Al$_{10}$Ge$_{2}$O$_{19}$ (Cmc2$_{1}$) by HSE06 → high-frequency relative permittivity 2.74, refractive index n 1.66, birefringence 0.002, reflectance in the transparent region below the gap 0.061, optical polarizability 30.4 Å³ per formula unit